First-principles data

Calculations on CaCdGe [P6̄2m] (relaxed using the r2SCAN functional) with HSE06 + Boltzmann transport with a constant mean free path (remark: the same calculation in r2SCAN missed its lab check; its Fermi surface is small, so slight doping could change this greatly; this method found a gap on its coarse mesh, which may be false) yield an apparent carrier density from the size of the mean Hall coefficient at 295 K of 0.0953 ×10²² cm⁻³ and a Hall mobility at 295 K per nm of mean free path of 1.58 cm²/(V s). Calculations on CO2 adsorbed on β-Si3N4(0001) with 6.0 F and 6.0 NH per nm² (coverage 0.67 per nm², intact) with rev-vdW-DF2//r2SCAN+rVV10 (remark: not checked against measurements) yield an adsorption energy (negative if bound) of -0.19 eV. With hybrid DFT (HSE06), we obtain for a Ga-on-Zn antisite next to a Zn-on-Ga antisite in InGaZnO₄ [P2/m] (Ga and Zn ordered in rows, charge +1, spin 1/2, about C1 symmetry, nucleus: O with 1 Ga at 1.95 Å and 2 Zn at 2.04 to 2.07 Å, with the most spin) a net p spin on the atom (in its PAW sphere) of 0.618 electrons. With r2SCAN+rVV10, we obtain for the band of the Mo-O stretch of O bonded to Mo and Ru (one mode per cell) at the reacting site after the step MoO2Cl2 → MoOCl2* + O* on adsorbate-free Ru(0001) (cell area 1.0 nm²) (remark: not checked against measurements; the product may have lower forms) an infrared intensity (per cell, field normal to the surface) of 0.9 km/mol. Calculations on an O atom (bonded to 3 Ga at 1.85 to 1.96 Å) in amorphous indium-gallium oxide (1:5 In:Ga) (quenched sample no. 2, free of defects) with DFT (r2SCAN) (remark: such values missed their lab check; a learned potential made the glass) yield a quadrupole coupling C_Q of ¹⁷O of 3.95 MHz and a field-gradient asymmetry η of 0.65. With DFT (PBEsol), we obtain for the band of the rock of CH3 bonded to N (the 3rd highest in wavenumber of 3 such; 2 modes per cell) at the reacting site after the step SiMe3(NMe2) → SiMe3* + NMe2* on bare α-Al2O3(0001) (1.4 nm² cell) (remark: not checked against measurements; the product may have lower forms; rough, from few k-points) an infrared intensity (per cell, summed over both in-plane directions) of 1.4 km/mol. With hybrid DFT (HSE06), we obtain for an H interstitial near the interface of pseudomorphic Al₀.₂₅Ga₀.₇₅N with GaN(0001) (2.5 Å into the Al0.25Ga0.75N from interface 1, the Ga face, (0001), of GaN against Al0.25Ga0.75N, bonded to 1 Ga + 1 N at charge +1, bonded to 1 Al + 2 Ga at charge -1) (remark: one site in one model; this method missed its lab check) an isotropic H-1 hyperfine coupling of the atom with the most spin (charge state 0) of 1184.1 MHz. Calculations on the reaction HfCp(NMe2)3 → C11H22HfN3* + H* (by C-H scission; HfCp(NMe2)3 = (cyclopentadienyl)tris(dimethylamido)hafnium) at a full inhibitor layer of methanesulfonic acid (bound by MeSO3H → CH3SO3* + ½ H2; 6.1 per nm²), less one molecule per cell, on clean tungsten (110) surface (supercell area 1.48 nm², p_gas = 10 Pa) with transition-state theory on r2SCAN+rVV10 (remark: not checked against measurements; a lower path may exist; assumes that the H is carried off; the inhibitors move aside, over an unknown barrier; with estimated vibrations) yield a log10 of the net rate per site in s⁻¹, ignoring competing reactions (150 °C) of -25.1, a log10 of the net rate per site in s⁻¹, ignoring competing reactions (250 °C) of -21.7 and a log10 of the net rate per site in s⁻¹, ignoring competing reactions (350 °C) of -19.3. Calculations on the reaction Si-C + NH3 → Si-NH2 + H-C of one molecule with one Si-C bond in a-SiCN:H with 39 at.% H (modeled as Si₃₆N₂₂C₂₈H₅₄) (attack on one representative Si center with 1 H, 1 N and 2 C neighbors, breaking its 1.85 Å bond to C with 1 H and 3 Si neighbors at 106°, 110° and 116° to that bond) with r2SCAN+rVV10 (remark: this method missed its lab check on reaction energies; the glass is a bond-switching model) yield a free energy of reaction (each gas at 1 bar, 25 °C) of 1.64 eV, a free energy of reaction (each gas at 1 bar, 400 °C) of 2.25 eV and a free energy of reaction (each gas at 1 bar, 900 °C) of 3.01 eV. With rev-vdW-DF2, we obtain for an adsorbate layer of N(CH₃)₂ on NiSi₂(111) with Si termination (surface cell area 1.15 nm²) a work function (3.5 per nm²) of 3.80 eV, a mean Bader charge per adsorbate (3.5 per nm²) of -0.73 e, a work function (4.3 per nm²) of 3.72 eV, a mean Bader charge per adsorbate (4.3 per nm²) of -0.74 e, a work function (5.2 per nm²) of 3.65 eV and a mean Bader charge per adsorbate (5.2 per nm²) of -0.73 e. Calculations on a surface Ru atom (bonded to 6 Al and 4 Ru, and to Si and Cl of the adsorbate; 0.2 Å above the adsorbate-free surface's top heavy atom) beside reacted SiHCl3 (split into Cl2Si (on Ru), H (on Ru) and Cl (on Al and Ru)) on bare RuAl(110) (coverage 1.00 per nm²) with RPBE ΔSCF on r2SCAN+rVV10 geometries (remark: its lab check passed, but had no case like this; other products may be lower) yield a core-level Ru 3d5/2 binding-energy shift (relative to the substrate's own line) of 0.29 eV. With HSE06 ΔSCF on r2SCAN+rVV10 geometries, we obtain for a C atom (bonded to 4 C) of intact adsorbed tBuCOOH on amorphous HfO2 with 6.7 OH per nm² (coverage 0.84 per nm²) (remark: its lab check passed, but had no case like this; one small patch, and a learned potential made the glass; at best metastable, as a reacted form is lower) a core-level C 1s binding energy (from the vacuum level of the adsorbate-free surface, calibrated to one measured line) of 290.66 eV. With dielectric-dependent range-separated hybrid r2SCAN, we obtain for interstitial N inside the layer in free-standing monolayer ZrNCl (β) (remark: one charge is never the lowest in HSE06 (negative U); such values missed their lab check) a transition level above valence band (+1/0) of 1.90 eV, a transition level below conduction band (+1/0) of 1.98 eV, a transition level relative to the vacuum level (+1/0) of -6.07 eV, a transition level above valence band (0/-1) of 2.02 eV, a transition level below conduction band (0/-1) of 1.86 eV and a transition level relative to the vacuum level (0/-1) of -5.95 eV. Calculations on a Cl-on-P substitution in ZB InP (defect charge +2, concentration 1e20 cm⁻³, carrier-phonon scattering not included) with r2SCAN + T-matrix and Boltzmann transport (remark: this method missed its lab check on dopants that give free carriers; the defect's scattering is probably a little low) yield a reduction of the lattice thermal conductivity at 300 K of 68 % and an added thermal resistivity at 300 K of 34 m K/kW. With transition-state theory on r2SCAN+rVV10, we obtain for the reaction Si-N + H2 → Si-H + H-N of one molecule with one Si-N bond in Si-rich hydrogenated amorphous silicon nitride (a-SiN:H, 13 at.% H, Si₅₂N₅₆H₁₆ supercell) (at one 1.79 Å bond picked for a low product, with the attacked Si bonded to 3 N and 1 Si, and the leaving N to 3 Si at angles of 111° and 128° to the bond) (remark: not checked against measurements; the glass is a bond-switching model; no tunnelling or back reaction) a log10 of the prefactor in s⁻¹ (including the zero-point term, 25 °C) of 12.9, a log10 of the rate constant in s⁻¹ (once the molecule is beside the bond, 400 °C) of -0.2, a log10 of the rate per bond in s⁻¹ (in equilibrium with the gas at 1 bar, 400 °C) of -7.6, a log10 of the prefactor in s⁻¹ (including the zero-point term, 400 °C) of 12.5, a log10 of the rate constant in s⁻¹ (once the molecule is beside the bond, 900 °C) of 5.0 and a log10 of the rate per bond in s⁻¹ (in equilibrium with the gas at 1 bar, 900 °C) of -1.6. Calculations on antipolar orthorhombic (Pbca) HfO2 with Ce on 6.25% of the cation sites (clamped to the polar phase's (111) plane at 0% biaxial strain, in its own lowest orientation, one quasi-random Hf30Ce2O64 cell) with DFT (LDA) (remark: not checked against measurements) yield a shortest edge of the pseudocubic cell of 4.993 Å, a middle edge of the pseudocubic cell of 5.026 Å and a longest edge of the pseudocubic cell of 5.193 Å. Calculations on Al [Fm-3m] (under a constant hydrostatic pressure of 4 GPa, in tension along [100], other stresses relaxed, stress and strain counted from the hydrostatic state) with RPBE (remark: past the first instability in r2SCAN) yield a true tensile stress (at 20% tensile strain) of 12.4 GPa, a true tensile stress (at 22.5% tensile strain) of 13.4 GPa, a true tensile stress (at 25% tensile strain) of 14.2 GPa, a true tensile stress (at 27.5% tensile strain) of 14.9 GPa, a true tensile stress (at 30% tensile strain) of 15.3 GPa and a true tensile stress (at 32.5% tensile strain) of 15.6 GPa. Calculations on N on O's site next to N on O's site in anatase TiO2 [I41/amd] (in its lowest form at each charge) with DFT (r2SCAN) (remark: its two charges lie on unlike sites or axes; not checked against measurements) yield a transition level above valence band (+4/+2) of 1.80 eV, a pressure coefficient of the transition level's height above the valence band (+4/+2) of -16 meV/GPa and a pressure coefficient of the transition level's depth below the conduction band (+4/+2) of 13 meV/GPa. With harmonic transition-state theory on rev-vdW-DF2, we obtain for the reaction Mo((CH3)3CN)2(N(CH3)2)(NH3)* → Mo((CH3)3CN)2(NH3)* + N(CH3)2* on Mo/N-terminated β-Mo2N(001) (remark: this method missed its lab check on barriers; the program warned about an electronic state; the barrier may be too low, as DFT didn't follow the whole path) a log10 of the forward rate constant in s⁻¹ (200 °C) of 4.3, a log10 of the forward rate constant in s⁻¹ (300 °C) of 6.0, a log10 of the forward rate constant in s⁻¹ (400 °C) of 7.1 and a log10 of the backward rate constant in s⁻¹ (300 °C, per site at unit coverages) of 4.3. Calculations on the gas-phase reaction Si(CF3)4 → Si(CF3)3 + CF3 with CCSD(T)//PBE0-D3(BJ) yield a bond dissociation enthalpy at 298 K of 345.8 kJ/mol. Calculations on the aqueous conversion of [MoO3(C2H3O2)2(H2O)]²⁻ (distorted octahedral, singlet, ligand bound by 2 carboxyl O) to [MoO3(C2H3O2)2]²⁻ (octahedral, singlet, ligand bound by 3 carboxyl O) (balanced by liquid water; ligand, in any protonation state: acetate) with r2SCAN-D4/SMD//B3LYP-D4 with no outer waters (remark: not checked against measurements) yield a standard Gibbs energy change at 25 °C of -1.1 kJ/mol. Calculations on a Ga atom (bonded to 4 O; 2.96 Å from the defect) at interstitial H (charge -1; as H on metal; nearest metals In at 1.7 Å, In at 2.1 Å, Zn at 2.9 Å, Ga at 3.0 Å and In at 3.1 Å) in non-crystalline In–Ga–Zn oxide with [In]:[Ga]:[Zn] = 4:2:3 with HSE06 on r2SCAN geometries (remark: such values missed their lab check; a learned potential made the glass; usually not the lowest form at this charge) yield a quadrupole coupling C_Q of ⁷¹Ga of 19.0 MHz. Calculations on the (112̄2) symmetric tilt grain boundary about the [11̄00] axis in hcp Os with LAK + Landauer transport (remark: the same calculation in r2SCAN missed its lab check) yield a specific resistance of 0.569 fΩ m², a mean electron reflection probability of 43.3 % and a Landauer conductance per area of 0.7611 ×10¹⁵ S/m². Calculations on polar o-Hf₀.₅Zr₀.₅O₂ with 3.12% of the cations replaced by Sr and 1.56% of the O sites left vacant as compensation ((001) film with εxx = εyy = +2% in the film plane, one quasirandom Zr₁₆Hf₁₅SrO₆₃ supercell, monodomain, index 1 for the long axis, index 3 for the polarization direction relative to fluorite) with r2SCAN+rVV10 (remark: not checked against measurements) yield an elastic constant C11 of 252 GPa, an elastic constant C22 of 352 GPa, an elastic constant C33 of 341 GPa, an elastic constant C23 of 104 GPa, an elastic constant C13 of 72 GPa and an elastic constant C12 of 76 GPa. Calculations on HF(ads) → F(ads) + H(ads) on Mo(110) with 7.1 F atoms per nm² preadsorbed (surface cell area 1.12 nm²) with optB88-vdW//rev-vdW-DF2 (remark: the same calculation in rev-vdW-DF2 missed its lab check on clean surfaces' barriers; the layer rearranges into a higher form than its reference, and a lower one may exist; an adsorbed state may be short-lived) yield an activation barrier from the adsorbed reactant of 0.54 eV. With DFT (PBEsol), we obtain for tetragonal (P42/nmc) HfO2 with Gd on 3.12% of the cation sites and F on 1.56% of the anion sites (stress-free, one quasi-random Hf31GdO63F cell) (remark: the same calculation in r2SCAN+rVV10 missed its lab check) an energy relative to the polar Pca21 phase of 72.1 meV per formula unit. Calculations on polar orthorhombic HfO₂ doped with 12.5% Ce (cation-site basis), dopant-ordered by filling adjacent cation planes perpendicular to the Pca2_1 c axis in turn (Hf₂₈Ce₄O₆₄ supercell, zero stress) with hybrid DFT (HSE06) yield a mean static permittivity (at fixed strain) of 23.5, a static permittivity along the long axis a (at fixed strain) of 20.5, a static permittivity along b (at fixed strain) of 24.7 and a static permittivity along the polar axis c (at fixed strain) of 25.3. With r2SCAN on r2SCAN+rVV10 geometries, we obtain for a surface O atom (bonded to Ir, and to Si of the adsorbate; 0.9 Å above the adsorbate-free surface's top heavy atom) beside reacted SiH(NMe2)3 (rearranged) on (111) surface of iridium with 25% of its fcc hollows occupied by oxygen in a 2×2 superstructure (adsorption density 0.98 nm⁻²) (remark: other products may be lower) a Bader charge of O (ground state) of -1.37 e and a Bader charge of O (with the core hole, counting its charge) of -0.83 e. Calculations on potassium interstitial in amorphous Ta₂O₅ (q = +1, mean over supercells) with DFT (r2SCAN) (remark: not checked against measurements; a learned potential made the glass; a lower path may be missing) yield a barrier to migrate 10 Å from its lowest site of 2.76 eV. With r2SCAN+rVV10, we obtain for the reaction Si-H + H2 → Si-H + H2 of one molecule with one Si-H bond in amorphous hydrogenated silicon with 10 at.% hydrogen content (simulated as H₁₂Si₁₀₈) (at one 1.49 Å bond picked for a low transition state, with the attacked Si bonded to 2 H and 2 Si, and the leaving H to 1 Si) (remark: barely checked against measurements; a learned potential made the glass; other bonds change too; some cells of the glass have a lower form; probably about 0.2 eV too low, to judge by coupled cluster on molecules; the highest of 2 saddles; a higher saddle may lie on the way) a transition-state energy (relative to the free gas and the empty glass) of 1.89 eV. With transition-state theory on rev-vdW-DF2//r2SCAN+rVV10, we obtain for the reaction GeH4(g) → GeH3* + H* (dissociative adsorption) at the two atoms of one dimer (bare Si and bare Si) on clean Si(001)-2×1 having a lone tin atom in the subsurface position just under the site (2.36 nm² surface cell) (remark: r2SCAN+rVV10 missed its lab check on barriers) a log10 of the rate of crossing the barrier in s⁻¹ (from the gas at 1 Torr, per free site, 400 °C) of 2.6, a log10 of the rate of crossing the barrier in s⁻¹ (from the gas at 1 Torr, per free site, 600 °C) of 2.7, a log10 of the rate of crossing the barrier in s⁻¹ (from the gas at 1 Torr, per free site, 800 °C) of 2.8, a log10 of the rate of crossing the barrier in s⁻¹ (from the gas at 1 Torr, per free site, 1000 °C) of 2.9, a log10 of the rate constant of crossing the barrier in s⁻¹ (from the adsorbed state, 400 °C) of 9.8 and a log10 of the rate constant of crossing the barrier in s⁻¹ (from the adsorbed state, 600 °C) of 10.4. With ωB97M-V//ωB97X-D3(BJ), we obtain for the gas-phase dissociation HfMeF⁺ → HfF + CH3⁺ (remark: not checked against measurements) a dissociation energy at 0 K of 5.65 eV.